First-principles data

| Compound | Space group | System | Theory | Calculated energy band gap [eV] |
|---|---|---|---|---|
| In2GaAlO6 | Cm | +2% biaxial strain in the (001) plane | HSE06+D4 | 2.85 |
| In3V3N8 | P-6 | - | HSEsol | 0.92 |